Within GGA-PBEsol, a gadolinium-for-indium substitution (Gd_{In}) in zinc-blende indium(III) antimonide [F-43m] (1 of 16 replaced) is found to have a lattice constant a of 6.555 Å, a mean distance from the doped site to its 4 nearest neighbours of 2.982 Å and a change in volume per atom of 1.411 %.
Within r²SCAN, a thin (110)-oriented layer of RuCo2Al (approx. thickness 8 Å, Ga instead of the outermost Al) is found to have a net moment of 1.15 μB/atom.
Ta2CrSe6 [C2/m] was studied in DFT-LDA, where its net moment equals 0.27 μB/atom.
A neutral strontium self-interstitial (Sr_{i}) in SrPd4Si [Pmma] (24-site supercell, all Δμ = 0 relative to the elemental phases) was studied in GAM (remark: doubtful: it includes the strain energy of another functional's geometry), where its defect formation energy equals 3.98 eV.
The (010) surface of Cd3S2Se [Cc] (10.9 Å film) was studied in HSE, where its surface energy equals 0.34 J/m2.
Within r²SCAN+D3(BJ), ZrTiSeTe3 [Pm] is found to have a density of states within about 0.4 eV of the Fermi level of 0.363 states/eV per atom.
A neutral rhodium-on-silicon antisite (Rh_{Si}) in Zr2Rh3Si [R-3m] (24-atom host supercell) was studied in r²SCAN, where its density of states within about 0.4 eV of the Fermi level equals 0.627 states/eV per atom.
Within GGA-PBEsol, Zn4Si3GeO12 [P-1] is found to have a longitudinal speed of sound in a polycrystal of 8.532 km/s, a transverse speed of sound in a polycrystal of 4.772 km/s and an elastic Debye temperature of 772.7 K.
A neutral missing gallium atom (v_{Ga}) in Ti3Pt2Ga [P4/mmm] (24-atom host supercell) was studied in r²SCAN, where its mean outward shift of the defect site's first shell of neighbours equals -0.019 Å and its largest shift of a host atom equals 0.094 Å.
Within GGA-PBEsol, the (10-10) surface of URuGa [P-62m] (17.4 Å film) is found to have a density of states within about 0.2 eV of the Fermi level of 1.778 states/eV per atom, a spin polarisation near the Fermi level of 50.67 % and a largest spin moment on one atom of 1.442 μB.
SnSeTe(110) [C2/m] (3.8-Å-thick slab) was studied in HSE12s+SOC, where its calculated smallest direct gap equals 2.047 eV.
Sn3Si6C(010) [Imm2] (5.9-Å-thick slab) was studied in optB86b-vdW (remark: doubtful: it includes the strain energy of another functional's geometry), where its surface energy equals 1.08 J/m2.
Mg2Zn4S5Se [P1] was studied in HSE, where its volume equals 21.4 Å³/atom.
PtInF6 [C2/m] was studied in SG4, where its density of states within about 0.4 eV of the Fermi level equals 0.344 states/eV per atom.
Within vdW-DF-C09, NiBiO4 [I41md] (remark: doubtful: it includes the strain energy of another functional's geometry) is found to have an energy of formation of -0.80 eV/atom.
LaCrF6(001) [Fm-3m] (4.2-Å-thick slab) was studied in HSE, where its surface energy equals 0.67 J/m2.